DFT results

compound  symmetry  case  method  remark  result  observed
ordered Sn0.125Ge0.25Si0.625  No. 111  antimony incorporated on the tin sublattice (SbSn), 1 in 4  HSE06 hybrid DFT  -  computed widest gap near the Fermi level 0.554 eV; computed gap between filled and empty levels 0.000 eV  -
La2AuCu4Si3  No. 21  gallium incorporated on the silicon sublattice (GaSi) (5-fold site), 1 in 9  DFT (PBEsol)  -  density of states within about 0.4 eV of the Fermi level 0.458 states/eV per atom  -
Au2C3SeS2  No. 2  -  DFT (PBEsol)  -  density 6.684 g/cm³; mean distance to the nearest neighbour 1.802 Å; lattice constant a 4.374 Å; lattice constant b 8.404 Å; lattice constant c 8.936 Å; mean distance from S to its nearest neighbour 1.765 Å  -
WIr7  No. 225  neutral vacant iridium site (VIr) (next to 10 Ir and 2 W), 32-atom cell, Ir-rich  SevenNet-l3i5 (machine-learned potential)  -  formation energy 1.65 eV  -
Mg2Zr2Ti  No. 139  (110) facet, 6.4 Å film  HSE06 hybrid DFT  -  density of states within about 0.2 eV of the Fermi level 0.918 states/eV per atom  -
BaBi2O6  P-31m  (10-11) surface, 3.7 Å film  HSE06 hybrid DFT  -  computed band gap 2.86 eV  bulk BaBi2O6 (P-31m): optical gap = 1.93 eV (diffuse reflectance)
NbO2I  -  Br substituting for I in a sheet, 25% Br  HSE06 hybrid DFT  doubtful  ionization potential 6.56 eV  -
chromium thiophosphate  No. 12  germanium incorporated on the phosphorus sublattice (GeP), 1 in 6  r²SCAN+rVV10  -  net spin moment of the cell 17 μB; largest spin moment on one atom 2.832 μB  -